Computed values

| Formula | Symmetry | System | Method | Remark | Result |
|---|---|---|---|---|---|
| cubic niobium nitride | Fm-3m | (001)[110] shear loading, all other σ_ij = 0 | r2SCAN | not checked against measurements; in r2SCAN the structure is unstable, or nearly so, even before it's strained; another distortion may set in much earlier; earlier instabilities weren't tested | engineering shear strain at the peak stress 43.7 % |
| clean (0001)-oriented α-Al2O3 surface | - | surface Al atom (bonded to 6 O; 0.7 Å below the adsorbate-free surface's top heavy atom) beside the adsorbed product of the step SiMe2(NMe2)2 → SiMe2(NMe2)* + NMe2*, at a coverage of 0.73/nm² | PBEsol ΔSCF on r2SCAN+rVV10 geometries | its lab check passed, but had no case like this; its calibration, in a metal, may not carry over; the product may have lower forms | core-level Al 2p3/2 binding energy (from the vacuum level of the adsorbate-free surface, calibrated to one measured line) 78.65 eV |
| F-covered α-cristobalite SiO2(101) (4.9 F atoms/nm²) | - | recoil ejection of SiF from the surface, outward momentum normal to the surface imparted to the entire SiF moiety, attached via 3 Si–O bonds with its Si lying 1.45 Å beneath the topmost atom, 1.63 nm² simulation cell, 0 K | r2SCAN molecular dynamics | not checked against measurements | outward kinetic energy left to the SiF once it has escaped (estimated after a recoil of 24.24 eV) 1.24 eV; outward kinetic energy left to the SiF once it has escaped (estimated after a recoil of 25.63 eV) 4.16 eV; outward kinetic energy left to the SiF once it has escaped (estimated after a recoil of 28.65 eV) 8.21 eV |
| the second transition state in the aqueous cleavage of the Si-O bond of SiF3-OAs(OH)2 (a cluster model of arsenic-doped oxide) by water (helped by H3PO4) | - | 3 further explicit waters, etchant at 1 mol/L, associative path; at this point: H transfer | B3LYP-D4/C-PCM | - | Si-O distance (bond to the leaving group) 1.671 Å; magnitude of the imaginary frequency 488 cm-1 |
| thermal ALD of Al3Ta on Al-terminated Al3Ta(110) from Ta(N(CH3)2)5, then Al(CH3CH(CH2)CH3)3 | - | doses: 10 Pa for 2 s then 100 Pa for 10 s, with 5 s purges | a mean-field microkinetic model on r2SCAN+rVV10//rev-vdW-DF2 (worse than guessing on published processes) | this model missed its lab check; the model has no sink for the precursor's carbon, so any that stays limits growth; saturation is unsure, as dense layers rebuild the surface; the cycles deposit an excess of the co-reactant's metal; the co-reactant alone keeps depositing its own metal | net Al growth per cycle (400 °C) 3.9e+06 atoms/nm²; net Ta growth per cycle (400 °C) 0.11 atoms/nm² |
| the reaction NH3* + F* → NH2* + HF* on Al-terminated Al3Ti(110) | - | - | harmonic transition-state theory on optB88-vdW//rev-vdW-DF2 | the same calculation in rev-vdW-DF2 missed its lab check on barriers; a lower minimum lies just before the saddle | log10 of the forward rate constant in s⁻¹ (200 °C, per site at unit coverages) -2.6; log10 of the forward rate constant in s⁻¹ (300 °C, per site at unit coverages) 0.0; log10 of the forward rate constant in s⁻¹ (400 °C, per site at unit coverages) 1.8 |
| beta-Ga2O3 | C2/m | interstitial C, charge +4, Cs symmetry, local vibrational mode: the 3rd highest of 4 found about its light atoms, mostly of atoms other than the defect's C | HSE06 at r2SCAN's lattice | its lab check passed, but had no case like this; further local modes may be missing | harmonic wavenumber 1086 cm-1 |
| reactant complex of the gas-phase reaction Mo(cyclo[CH2CHCHCHCHCHCH])(CO)2 + Si(NH2)4 → MoH(cyclo[CH2CHCHCHCHCHCH])(NHSi(NH2)3)(CO)2 | - | singlet; second reactant: a molecular model of an amino group; surface modeled: silicon nitride | PBE0-D3(BJ)//ωB97X-D3(BJ) | not checked against measurements | enthalpy at 298 K relative to the separated reactants -130.8 kJ/mol |
| bare Mo(110) surface versus an amorphous Si3N4 surface with 4.3 NH2 per nm² and 4.3 NH per nm² | - | initial uptake of MoCl5 after the inhibitor tris(dimethylamino)(methyl)silane (100 Pa; a layer with a one-molecule gap in each cell wherever it stays), p_precursor = 10 Pa | transition-state theory on optB88-vdW//r2SCAN+rVV10 (no better than guessing on published processes) | r2SCAN+rVV10 missed its lab check on sticking probabilities; first steps on ideal surfaces, not a film's selectivity; one patch of a glass that a learned potential made; the slab has a lower form; this approach missed its lab check on selectivity; uptake on Mo(110) may be too high; uptake on Si3N4 may be too high | log10 of the uptake rate on Mo(110) over that on Si3N4 (250 °C) 0.0; log10 of the uptake rate on Mo(110) over that on Si3N4 (400 °C) 0.0 |
| fcc Rh(100) under a thin melt-quenched Ti layer | - | layer of 26 atoms per nm², mean of 2 samples, 116 Å² surface cell | r2SCAN + Boltzmann transport | this method missed its lab check; a learned potential made the layer; so thin a layer can crystallize, which makes the result depend on the cell; the samples are probably one ordered structure | diffuseness 1 - p of electron scattering (share of drift momentum lost, 0 if specular) 0.682; added resistivity times thickness per surface of a thick film 4.54 μΩ cm nm |
| gallium zinc oxide (amorphous, 1 Ga per 5 Zn) | - | Zn atom (neighbours O at 1.97, 1.98, 2.01 and 2.02 Å; nearest metal Zn at 3.03 Å; 2.3 Å from the defect) at an O vacancy holding two H (charge +1; as two H on metals; the missing O was bonded to 2 Ga and 1 Zn; nearest metals Ga at 1.7 Å, Zn at 1.8 Å, Ga at 2.9 Å, Zn at 3.5 Å and Zn at 3.5 Å) | r2SCAN | a learned potential made the glass; the isotropic part lacks core polarization; this form is never the stable one in HSE06 | isotropic ⁶⁷Zn hyperfine coupling -15.4 MHz; principal ⁶⁷Zn hyperfine value (smallest in size) -13.1 MHz; principal ⁶⁷Zn hyperfine value (middle in size) -16.0 MHz; principal ⁶⁷Zn hyperfine value (largest in size) -17.0 MHz |
| bare NiSi(010), in the setting Pnma, whose b is the shortest axis | - | Si atom (bonded to 2 H and N, and to Ni of the surface) of intact adsorbed trisilylamine, coverage 0.89 per nm² | r2SCAN ΔSCF on r2SCAN+rVV10 geometries | its lab check passed, but had no case like this; the thin slab distorts; the surface is metastable, as it has a lower form; partly dissociated, with a bond stretched by over 18%; at best metastable, as a reacted form is lower | core-level Si 2p3/2 binding energy (from the Fermi level, calibrated to one measured line) 100.62 eV; core-level Si 2p3/2 binding-energy shift (relative to the substrate's own line) 1.06 eV; initial-state part of the Si 2p3/2 shift (relative to the substrate's own line) 0.38 eV; final-state (screening) part of the Si 2p3/2 shift (relative to the substrate's own line) 0.68 eV |
| rhenium solute at the Σ5 (310)[001] coincidence-site-lattice symmetric tilt boundary in bcc molybdenum | - | one solute per 0.78 nm² of boundary area | PBEsol | only its sign in r2SCAN was checked against measurements | Rice-Wang change in the work of separation per solute atom (negative if embrittling) (solute left where the cleavage finds it) 0.21 eV |
| anatase TiO2 with 2 La for Ti and 2 F for O in 8 formula units | - | lowest arrangement found, stress-free, space group P-1, the ideal anatase cell's axes a ≤ b | PBEsol | the same calculation in PBEsol on the r2SCAN+rVV10 structure missed its lab check; the anatase cell is partly reconstructed | optical permittivity along a 5.10; optical permittivity along b 5.61; optical permittivity along c 5.41 |
| dissociative electron attachment to gas-phase GeOCl yielding O⁻ and GeCl | - | - | r2SCAN-D4//ωB97X-D3(BJ) | not checked against measurements | thermochemical threshold energy at 0 K 2.80 eV |
| aniline adsorbed on amorphous HfO2 with 6.7 OH per nm² | - | coverage 0.84 per nm², intact | r2SCAN+rVV10 | one small patch, and a learned potential made the glass | net Bader charge on the adsorbate 0.04 e; vacuum level shift on adsorption -0.45 eV |